compound, symmetry, system, functional, remark, result
trigonal Sn2PdPt3La2(11-20) surface, P3m1, 4.6 Å thick, DFT-PBEsol, -, computed VBM–CBM gap 0.0 eV
orthorhombic CrV5, Cmmm, -, hybrid DFT (HSE06), -, N(E) within ~0.2 eV of EF 0.908 states/eV per atom
monoclinic SnSr2S3(001) surface, C2/c, 4.0 Å thick, optB88-vdW, doubtful: it includes the strain energy of another functional's geometry, surface formation energy 0.7 J m-2
orthorhombic SnZnCa, Pnma, -, DFT-PBEsol, -, computed VBM–CBM gap 0.0 eV
orthorhombic NbGaO4(010) surface, Pnc2, 7.0 Å thick, DFT (r2SCAN), -, ionisation energy 9.2 eV
La3FeC3, Cmcm, -, BLYP, -, computed VBM–CBM gap 0.0 eV
tetragonal ordered Hf0.5Ti0.5In0.5Al0.5, I4/mmm, -, r²SCAN+rVV10+SOC, -, computed VBM–CBM gap 0.0 eV
hexagonal Pb3CoZr5, P6_3/mcm, "Pt_Co, 1 out of 4", DFT-PBEsol, -, N(E) within ~0.4 eV of EF 0.872 states/eV per atom
monoclinic Ni3Co4Fe3Mn2, Cm, -, DFT-PBEsol, doubtful, lattice parameter along the a axis 12.77 Å; lattice parameter b 2.450 Å; c-axis length 8.194 Å
trigonal In3Pd4Mg2, P-3m1, -, hybrid DFT (HSE06), -, computed VBM–CBM gap 0.0 eV
monoclinic Al2In5As6Sb, Cm, "As_Al× (next to 4 As), 28-atom supercell", DFT-PBEsol, doubtful: it relaxed to a cell whose proportions differ from the given one's by over 8%, computed energy separation between the highest filled and lowest empty states 0.000 eV
MgGa6Al, P4/mmm, "Sn substituting for Ga (next to 8 Ga and 4 Mg), 16.7% Sn", hybrid DFT (HSE06), -, N(E) within ~0.4 eV of EF 0.349 states/eV per atom
rhombohedral PtSe2, R-3m, "2D sheet, number of layers: 2", hybrid DFT (HSE06), -, ionisation energy 5.7 eV
monoclinic Cu2Sc2Si3, P2_1/m, "Va_Si× (6-fold site), 28-atom cell, chemical potentials of the pure elements", DFT (r2SCAN), -, formation enthalpy 2.4 eV
rhombohedral HgSnSe2, R3m, "2D sheet, number of layers: 2", rev-vdW-DF2, doubtful: so small a gap may close between the k-points, computed VBM–CBM gap 0.1 eV
tetragonal Al2CuAgSe4(100) surface, I-42m, 14.0 Å thick, r²SCAN+D3(BJ), -, CBM depth below vacuum 4.9 eV
monoclinic ordered GdTa0.5Nb0.5O4, P2, -, SevenNet-l3i5 (machine-learned potential), -, compression modulus 137 GPa
Hf2TiGe2, P4/mbm, -, hybrid DFT (HSE06), -, mean atomic volume 18 Å³/atom
diamond cubic Si, Fd-3m, "Ir_Si, 1 out of 54", B1WC, -, max. atomic spin moment ms 0.011 Bohr magnetons
orthorhombic Ag2Pd, Pnma, "Va_Ag× (site 1 of 2), 36-atom supercell", DFT (r2SCAN), -, N(E) within ~0.4 eV of EF 0.334 states/eV per atom
K2NaCrH6, Fm-3m, -, DFT-PBEsol, -, formation energy from the elements -0.2 eV per atom
tetragonal CrTiHf2N4, I-4m2, -, PBEsol+DMFT, -, largest long-lived d-shell local moment in the paramagnetic state 2.757 Bohr magnetons; instantaneous d-shell moment (maximum over sites) 3.070 Bohr magnetons
Pd2Au8Ag, C2/m, -, hybrid DFT (HSE06), doubtful: it includes the strain energy of another functional's geometry, formation energy from the elements -0.1 eV per atom
orthorhombic PbCsIBr2, Cmc2_1, -, BEEF-vdW, -, mean atomic volume 45 Å³/atom